DFT results

Task: estimate the PBEsol on rescaled r2SCAN geometries result for one P atom captured by the Nb monovacancy in NbAl₃ in #139 (P coordinated by 8 Al) (remark: not checked against measurements).
Answer: Eb of interstitial P to the vacancy (no ZPE, Eb > 0 for attraction) 3.73 eV and P–vacancy binding energy (relative to interstitial P, positive for attraction, with r2SCAN ZPE correction) 3.74 eV